Formula, Space group, Method, Calculated minimum vertical gap between the valence and conduction bands [eV]
VPO4·H2O, C2/c, r2SCAN+U, 1.79